formula & case & theory & remark & result \\
\hline
clean Cu(111) surface & reaction [C5HF6O2]* + Ru(tmm)(CO)3 → [C5HF6O2]Ru(tmm)(CO)2* + CO (Ru(tmm)(CO)3 = tricarbonyl(trimethylenemethane)ruthenium) at a full inhibitor layer of hexafluoroacetylacetone (enol) (bound by Hhfac → C5HO2F6* + ½ H2; 2.7 per nm²), supercell area 1.48 nm², p$_{gas}$ = 10 Pa & transition-state theory on rev-vdW-DF2//r2SCAN+rVV10 & not checked against measurements; an unconfirmed saddle; the separated products may be too high; with estimated vibrations & log10 of the net rate per site in s⁻¹ at 150 °C, for this reaction in the absence of competing ones -25.4; log10 of the net rate per site in s⁻¹ at 250 °C, for this reaction in the absence of competing ones -20.7; log10 of the net rate per site in s⁻¹ at 350 °C, for this reaction in the absence of competing ones -17.5 \\
bare TiN(100) surface & reaction [C5H7O2]* + WF6 → F* + [C5H7O2]WF5* at a full inhibitor layer of acetylacetone (enol) (bound by Hacac → C5H7O2* + ½ H2; 3.4 per nm²), less one molecule per cell,, supercell area 1.78 nm², p$_{gas}$ = 10 Pa & transition-state theory on rev-vdW-DF2//r2SCAN+rVV10 & not checked against measurements; from a constrained structure, not a true saddle; its electronic state is in doubt; other bonds change too; the adsorbed precursor is ionized, so this holds only at about one per cell; with estimated vibrations & log10 of the net rate per site in s⁻¹ at 250 °C, for this reaction in the absence of competing ones -0.5; log10 of the net rate per site in s⁻¹ at 400 °C, for this reaction in the absence of competing ones -0.6; log10 of the net rate per site in s⁻¹ at 550 °C, for this reaction in the absence of competing ones -0.6 \\
bare amorphous HfO2 & reaction [C6H5N]H* + MoO2Cl2 → [C6H5N]MoO2Cl* + HCl at a full inhibitor layer of aniline (bound by aniline → C6H6N* + H*; 1.7 per nm²), less one molecule per cell,, 1.19 nm² cell, gas at 10 Pa & transition-state theory on HSE06-D3(BJ)//r2SCAN+rVV10 & not checked against measurements; one patch of a glass that a learned potential made; the reference layer relaxed to a lower form; with estimated vibrations & log10 of the net rate per site in s⁻¹ at 250 °C, for this reaction in the absence of competing ones 0.2; log10 of the net rate per site in s⁻¹ at 400 °C, for this reaction in the absence of competing ones 3.4; log10 of the net rate per site in s⁻¹ at 550 °C, for this reaction in the absence of competing ones 4.1 \\
O-precovered Ru(0001) (θ = 0.25 ML, hcp hollows, 2×2 structure) & reaction HfCl4 → HfCl3* + Cl* at a full inhibitor layer of (dimethylamino)trimethylsilane (bound by SiMe3(NMe2) → SiC3H9* + C2H6N*; 1.1 per nm²), supercell area 1.76 nm², p$_{gas}$ = 10 Pa & transition-state theory on optB88-vdW//r2SCAN+rVV10 & not checked against measurements; the product can fall back, so it assumes a further step that takes 1 s; with estimated vibrations & log10 of the net rate per site in s⁻¹ at 150 °C, for this reaction in the absence of competing ones -3.4; log10 of the net rate per site in s⁻¹ at 250 °C, for this reaction in the absence of competing ones -2.7; log10 of the net rate per site in s⁻¹ at 350 °C, for this reaction in the absence of competing ones -2.2 \\
amorphous SiO$_2$ dried to 1.4 free OH per nm², with strained Si atoms exposed & reaction O-H* + Hf(MeCp)2Me(OMe) → O-Hf(MeCp)2Me* + MeOH (Hf(MeCp)2Me(OMe) = methoxo(methyl)bis(methylcyclopentadienyl)hafnium), supercell area 1.45 nm², p$_{gas}$ = 10 Pa & transition-state theory on r2SCAN+rVV10 & this method missed its lab check on sticking probabilities; one patch of a glass that a learned potential made; the slab has a lower form; with estimated vibrations & log10 of the net rate per site in s⁻¹ at 150 °C, for this reaction in the absence of competing ones -4.2; log10 of the net rate per site in s⁻¹ at 250 °C, for this reaction in the absence of competing ones -0.9; log10 of the net rate per site in s⁻¹ at 350 °C, for this reaction in the absence of competing ones -0.4; log10 of the net rate per site in s⁻¹ at 450 °C, for this reaction in the absence of competing ones -1.0 \\
bare W(110) & reaction C2H5S* → C2H5* + S* at a full inhibitor layer of diethyl sulfide (bound by Et2S → C2H5S* + C2H5*; 2.7 per nm²), 1.48 nm² cell & transition-state theory on optB88-vdW//r2SCAN+rVV10 & r2SCAN+rVV10 missed its lab check on layers' densities and losses; the loss may only thin the layer; the product can fall back, so it assumes a further step that takes 1 s; the products may lie far above their lowest places; with estimated vibrations & log10 of the net rate per site in s⁻¹ at 150 °C, for this reaction in the absence of competing ones 10.2; log10 of the net rate per site in s⁻¹ at 250 °C, for this reaction in the absence of competing ones 8.5; log10 of the net rate per site in s⁻¹ at 350 °C, for this reaction in the absence of competing ones 7.1; log10 of the net rate per site in s⁻¹ at 450 °C, for this reaction in the absence of competing ones 6.1 \\
F-terminated amorphous Al$_2$O$_3$ (7.2 F nm⁻²) & reaction [C6H6N]H* + Hf(NMe2)4 → [C6H6N]Hf(NMe2)3* + HNMe2 (Hf(NMe2)4 = tetrakis(dimethylamido)hafnium) at a full inhibitor layer of aniline (bound by aniline → aniline*; 0.9 per nm²), supercell area 1.11 nm², p$_{gas}$ = 10 Pa & transition-state theory on r2SCAN+rVV10 & not checked against measurements; an unconfirmed saddle; one patch of a glass that a learned potential made; the slab has a lower form; with estimated vibrations & log10 of the net rate per site in s⁻¹ at 150 °C, for this reaction in the absence of competing ones 4.1; log10 of the net rate per site in s⁻¹ at 250 °C, for this reaction in the absence of competing ones 4.0; log10 of the net rate per site in s⁻¹ at 350 °C, for this reaction in the absence of competing ones 3.2 \\